formula	symmetry	system	theory	remark	volume [Å³/atom]
CsCu2F6Rb	I422	P = 6 GPa	LDA	doubtful	12.5